Computed values

Within CHGNet 0.3.0 (machine-learned potential), the (010) facet of WMo (#74) (slab thickness = 4.4 Å) is found to have a surface energy per unit area of 2.03 J m-2.